DFT results

Li2PtF (P63/mmc) | r²SCAN+rVV10 | spin polarisation of the current, negative for the minority spin: 0.0 % | root-mean-square Fermi velocity: 9.86 10⁵ m/s | resistivity times mean free path: 15.4 10⁻¹⁶ Ω m² | resistivity times mean free path, along the best axis: 10.4 10⁻¹⁶ Ω m² | highest plasma frequency of any direction: 6.95 eV
YZn6Ga2 (P4/mmm) | r²SCAN+rVV10 | spin polarisation of the current, negative for the minority spin: 0.0 % | root-mean-square Fermi velocity: 10.04 10⁵ m/s | lowest plasma frequency of any direction: 5.80 eV | resistivity times mean free path: 15.1 10⁻¹⁶ Ω m² | resistivity times mean free path, along the best axis: 14.2 10⁻¹⁶ Ω m² | resistivity times mean free path, along the worst axis: 15.7 10⁻¹⁶ Ω m²
Hf2SeBr5 (Amm2) | r2SCAN | spin polarisation of the current, negative for the minority spin: 0.0 % | lowest plasma frequency of any direction: 0.13 eV | highest plasma frequency in r2SCAN: 3.47 eV | resistivity times mean free path: 74.3 10⁻¹⁶ Ω m² | resistivity times mean free path, along the best axis: 24.8 10⁻¹⁶ Ω m² | root-mean-square Fermi velocity: 6.11 10⁵ m/s
B2 VTc | r2SCAN | spin polarisation of the current, negative for the minority spin: 0.0 % | lowest plasma frequency of any direction: 5.44 eV | highest plasma frequency of any direction: 5.44 eV | resistivity times mean free path: 12.4 10⁻¹⁶ Ω m² | resistivity times mean free path, along the best axis: 12.4 10⁻¹⁶ Ω m² | resistivity times mean free path, along the worst axis: 12.4 10⁻¹⁶ Ω m²
TaW2Al8 (C2/m) | r2SCAN | spin polarisation of the current, negative for the minority spin: 0.0 % | lowest plasma frequency of any direction: 1.65 eV | highest plasma frequency of any direction: 2.13 eV | resistivity times mean free path: 30.7 10⁻¹⁶ Ω m² | resistivity times mean free path, along the best axis: 27.0 10⁻¹⁶ Ω m² | resistivity times mean free path, along the worst axis: 41.1 10⁻¹⁶ Ω m²
Pd3Se (I-42m) | r²SCAN+rVV10 | spin polarisation of the current, negative for the minority spin: 0.0 % | root-mean-square Fermi velocity: 2.74 10⁵ m/s | lowest plasma frequency of any direction: 1.66 eV | resistivity times mean free path: 35.8 10⁻¹⁶ Ω m² | resistivity times mean free path, along the best axis: 21.9 10⁻¹⁶ Ω m² | resistivity times mean free path, along the worst axis: 52.5 10⁻¹⁶ Ω m²
K2PtH5 (P4/mmm) | r²SCAN+rVV10 | spin polarisation of the current, negative for the minority spin: 0.0 % | root-mean-square Fermi velocity: 8.40 10⁵ m/s | lowest plasma frequency of any direction: 1.42 eV | resistivity times mean free path: 42.3 10⁻¹⁶ Ω m² | resistivity times mean free path, along the best axis: 19.9 10⁻¹⁶ Ω m² | resistivity times mean free path, along the worst axis: 96.0 10⁻¹⁶ Ω m²
NbPS (Immm) | r²SCAN+rVV10 | spin polarisation of the current, negative for the minority spin: 0.0 % | root-mean-square Fermi velocity: 3.09 10⁵ m/s | lowest plasma frequency of any direction: 1.72 eV | resistivity times mean free path: 23.2 10⁻¹⁶ Ω m² | resistivity times mean free path, along the best axis: 18.4 10⁻¹⁶ Ω m² | resistivity times mean free path, along the worst axis: 47.4 10⁻¹⁶ Ω m²
Ni3GaTe2 (P63/mmc) | r²SCAN+rVV10 | spin polarisation of the current, negative for the minority spin: 0.0 % | root-mean-square Fermi velocity: 4.29 10⁵ m/s | lowest plasma frequency of any direction: 1.62 eV | resistivity times mean free path: 14.4 10⁻¹⁶ Ω m² | resistivity times mean free path, along the best axis: 10.2 10⁻¹⁶ Ω m² | resistivity times mean free path, along the worst axis: 77.1 10⁻¹⁶ Ω m²
NaBaGe2 (Pnma) | r²SCAN+rVV10 | spin polarisation of the current, negative for the minority spin: 0.0 % | root-mean-square Fermi velocity: 2.78 10⁵ m/s | lowest plasma frequency of any direction: 0.87 eV | resistivity times mean free path: 34.1 10⁻¹⁶ Ω m² | resistivity times mean free path, along the best axis: 16.8 10⁻¹⁶ Ω m² | resistivity times mean free path, along the worst axis: 161.0 10⁻¹⁶ Ω m²
HfNiSi (Pnma) | r2SCAN | spin polarisation of the current, negative for the minority spin: 0.0 % | lowest plasma frequency of any direction: 1.02 eV | highest plasma frequency of any direction: 1.22 eV | resistivity times mean free path: 116.3 10⁻¹⁶ Ω m² | resistivity times mean free path, along the best axis: 96.0 10⁻¹⁶ Ω m² | resistivity times mean free path, along the worst axis: 140.3 10⁻¹⁶ Ω m²
Pt6HgIn5 (Imm2) | r²SCAN+rVV10 | spin polarisation of the current, negative for the minority spin: 0.0 % | root-mean-square Fermi velocity: 8.66 10⁵ m/s | lowest plasma frequency of any direction: 2.77 eV | resistivity times mean free path: 18.1 10⁻¹⁶ Ω m² | resistivity times mean free path, along the best axis: 7.7 10⁻¹⁶ Ω m² | resistivity times mean free path, along the worst axis: 58.9 10⁻¹⁶ Ω m²
LaGaGe7 (Amm2) | r2SCAN | spin polarisation of the current, negative for the minority spin: 0.0 % | lowest plasma frequency of any direction: 2.13 eV | highest plasma frequency of any direction: 2.79 eV | resistivity times mean free path: 37.0 10⁻¹⁶ Ω m² | resistivity times mean free path, along the best axis: 29.9 10⁻¹⁶ Ω m² | resistivity times mean free path, along the worst axis: 54.4 10⁻¹⁶ Ω m²
YAuIn (P-62m) | r2SCAN | spin polarisation of the current, negative for the minority spin: 0.0 %
SrPtP (P213) | r2SCAN | spin polarisation of the current, negative for the minority spin: 0.0 % | lowest plasma frequency of any direction: 1.38 eV | highest plasma frequency of any direction: 1.38 eV | resistivity times mean free path: 77.2 10⁻¹⁶ Ω m² | resistivity times mean free path, along the best axis: 77.2 10⁻¹⁶ Ω m² | resistivity times mean free path, along the worst axis: 77.2 10⁻¹⁶ Ω m²
YAgSb2 (P4/nmm) | r²SCAN+rVV10 | spin polarisation of the current, negative for the minority spin: 0.0 %